Calculated properties

tetragonal AlAg2BO4 (space group I-4, No. 82); HSEsol; calculated band gap: 2.4 eV